DFT results

According to harmonic transition-state theory on r2SCAN+rVV10//rev-vdW-DF2, AlI3* dissociation to AlI2* and I* on the Al/Ni-terminated NiAl(110) surface at a preadsorbed CH2CHCH2 coverage of 3.2 nm⁻² (surface cell area 0.94 nm²) (remark: the same calculation in rev-vdW-DF2 missed its lab check on clean surfaces' barriers; the layer rearranges into a higher form than its reference, and a lower one may exist; the surface itself rearranges; may be too fast, as any rise to the separated fragments isn't counted) has a log10 of the forward rate constant in s⁻¹ (200 °C) of 7.7, a log10 of the forward rate constant in s⁻¹ (300 °C) of 8.5 and a log10 of the forward rate constant in s⁻¹ (400 °C) of 9.1.
According to LAK on r2SCAN geometries, a Ga atom (bonded to 4 O; 2.89 Å from the defect) at an O vacancy holding one H (charge +1; as H on metal; the missing O was bonded to 3 Ga; nearest metals Ga at 1.9 Å, Ga at 2.0 Å, Ga at 2.1 Å, Ga at 3.0 Å and Ga at 3.5 Å) in amorphous Ga-Zn oxide (Ga:Zn = 5:1) (remark: such values missed their lab check; a learned potential made the glass; the sign means little, as η is near 1) has a quadrupole coupling C_Q of ⁷¹Ga of 8.5 MHz.
According to PBEsol ΔSCF on r2SCAN geometries, Si on Al's site next to Si on Al's site in zinc-blende AlAs (F-43m) (charge 0, atom: Si with 3 As at 2.40 Å and 3 Al at 2.94 to 2.96 Å, part of the defect) (remark: such values missed their lab check; one k-point can split like atoms by about 0.3 eV; the frozen core may make Si's shifts 10 to 20% too large) has a core-level Si 2p binding-energy shift (relative to Si on Al's site at charge +1) of -1.45 eV.
At the r²SCAN level, an O atom (bonded to 1 Ga and 2 Zn; 3.82 Å from the defect) at an O vacancy holding one H (charge +1; as H on metal; the missing O was bonded to 1 In and 2 Ga; nearest metals Ga at 1.8 Å, In at 1.9 Å, Ga at 2.8 Å, Ga at 3.3 Å and Ga at 3.4 Å) in a-In–Ga–Zn–O with cation ratio In:Ga:Zn = 2:3:1 (remark: not checked against measurements; a learned potential made the glass; without the cell's charged background, about 0.2 eV higher per unit of positive charge; with the core hole its sign may differ) shows an initial-state O 1s binding-energy shift (relative to its element's mean in the defect-free film) of -0.78 eV and an initial-state O 1s binding-energy shift (relative to the same atom without the defect) of 0.04 eV.
At the dielectric-dependent r2SCAN hybrid on r2SCAN geometries level, Si_B at the B core of the 30° Shockley partial dislocation in BAs (F-43m) (Burgers vector 1/6⟨112⟩, line along ⟨110⟩, glide plane (111), core structure: glide set, with its core atoms paired along the line, one defect per 13.5 Å of line) (remark: the same calculation in r2SCAN missed its lab check in Si; includes the potential of a charged line, which depends on the cell) shows a binding energy to the dislocation (positive if they attract, charge +1) of 0.99 eV.
According to r²SCAN, a Ga atom (bonded to 4 O; 3.46 Å from the defect) at interstitial H (charge -1; as H on metal; nearest metals In at 1.8 Å, In at 2.3 Å, Ga at 2.5 Å, In at 3.2 Å and Ga at 3.5 Å) in a-InGaO (In:Ga = 2:1) (remark: not checked against measurements; a learned potential made the glass; usually not the lowest form at this charge; without the cell's charged background, about 0.2 eV higher per unit of positive charge; with the core hole its sign may differ) has an initial-state Ga 1s binding-energy shift (relative to its element's mean in the defect-free film) of 0.01 eV and an initial-state Ga 1s binding-energy shift (relative to the same atom without the defect) of -0.01 eV.
At the HSE06-D3//r2SCAN+rVV10 level, InMe3 adsorbed on hydroxylated monoclinic ZrO2(001), with 7.5 bridging OH per nm² (molecular adsorbate, areal density 0.93 nm⁻²) (remark: not checked against measurements) shows an adsorption energy (negative if bound) of -1.26 eV.
According to HSE, interstitial oxygen in amorphous indium gallium zinc oxide (In:Ga:Zn = 1:4:1) (site hosting a peroxo group at defect charge 0, one O having Ga neighbors at 1.92 and 1.95 Å, its partner Ga at 2.03 Å and Zn at 2.06 Å) (remark: a learned potential made the glass; not checked against measurements, and a related check on crystals missed; the RPA puts such levels lower in energy; one site in one model; includes a lasting rearrangement of the glass) has a transition level below conduction band (0/-2) of 1.20 eV.
At the PBEsol on r2SCAN+rVV10 geometries level, a (001)-oriented polar orthorhombic Hf0.5Zr0.5O2 film (space group Pca2_1) between two short-circuited RuAl(110) electrodes (8 cation planes thick, ordered alloy, CsCl-type RuAl strained to fit the film, abrupt single-domain model, polarization counted from cubic fluorite, with 1/2 O removed and 1/2 F added for each outermost cation at its top interface, polarized toward the top interface) (remark: not checked against measurements) shows a shift of the top interface's electron barrier from the stoichiometric interface's of 0.52 eV.
At the RPBE level, boron interfacial diffusion at the coincidence-lattice interface of Rh(111) against Ta-terminated WC-type TaN(0001) (commensurate 16:13 interface supercell, rotated 13.9°, TaN strained 1.5%/1.5%) (remark: the same calculation in r2SCAN missed its lab check; an idealized interface) shows a segregation energy from its most stable site in bulk Rh (negative if bound) of -0.28 eV.
According to r2SCAN on r2SCAN+rVV10 geometries, a surface O atom (bonded to H and Zn; accepting an H bond from O; 0.6 Å above the adsorbate-free surface's top heavy atom) beside intact adsorbed SiMe3(NMe2) on hydroxylated (0001) slab of wurtzite ZnO (bridging OH: 5.6 nm⁻²) (coverage = 0.92/nm2) (remark: the slab has an unscreened polarization field; a bond of the surface opens) has a Bader charge of O (ground state) of -1.29 e and a Bader charge of O (with the core hole, counting its charge) of -0.83 e.
According to r2SCAN on HSE06 geometries, Mg on Hf's site next to Ta on Hf's site in HfZrO4 (Pc) (polar orthorhombic phase, Hf and Zr in alternate (001) planes, charge -2, spin 1/2, about C1 symmetry, nucleus: Hf with 7 O at 2.04 to 2.27 Å, 3.8 Å from the atom with the most spin) has a net spin on the atom (in its Voronoi cell) of 0.006 electrons.